DFT results

Within r²SCAN+U+rVV10, rhombohedral CaTiCl6 (No. 148) (temperature: 300, grain: 20) is found to have a r2SCAN+U Boltzmann-transport lattice thermal conductivity κl along the highest-κ direction at 300 K of 1.82 W/m-K, a directionally averaged isotopically pure lattice thermal conductivity κ_lat at 300 K from the Boltzmann transport equation with r²SCAN+U of 1.73 W/m-K, a relative weight of four-phonon processes in the scattering of heat-conducting phonons at 300 K (r2SCAN+U Boltzmann transport) of 14.7 %, a Λ50 (r2SCAN+U phonon BTE, 300 K) of 12.9 nm, a lattice thermal conductivity along the a axis at 300 K from the Boltzmann transport equation with r2SCAN+U of 1.67 W/m-K and a b-axis lattice thermal conductivity κl at T = 300 K from Boltzmann transport theory at the r²SCAN+U level of 1.67 W/m-K.